compound & symmetry & system & theory & result \\
\hline
Cr2OSBr2 & Pmmn & - & TM & net spin moment 1.00 μ_B/atom \\
AgCrTeF2 & P4/mmm & spins 120° spiral & PBEsol & density of states within about 0.4 eV of the Fermi energy 0.324 states/eV per atom; maximum atom-resolved spin moment 3.170 μ_B \\
Hf$_{3}$SSe$_{2}$Te$_{3}$ & P3m1 & -0.8% biaxial strain in the (0001) plane & r2SCAN+rVV10 & volume per atom 27.1 Å³ per atom \\
CoNiAgCu intermetallic & Pmm2 & -1% uniaxial strain along [001] & PBEsol+DMFT & largest long-lived d-shell local moment in the paramagnetic state 1.373 μ_B; largest instantaneous d-shell moment m$_{inst}$ 1.756 μ_B; quasiparticle mass renormalization 4.168 \\